PBEsol+DMFT run on Mn5Ga6 [Immm] finished: maximum PM-phase persistent d-shell moment = 2.994 Bohr magnetons, largest unscreened (instantaneous) d-shell local moment = 3.276 Bohr magnetons
PBEsol+DMFT run on La2Ru3Fe [R-3m], neutral vacant ruthenium site, 24 atoms/cell finished: maximum PM-phase persistent d-shell moment = 2.242 Bohr magnetons, largest unscreened (instantaneous) d-shell local moment = 2.604 Bohr magnetons